[MACE-MPA-0 (machine-learned potential)] GaNbSi2 in P21: energy of formation = -0.16 eV per atom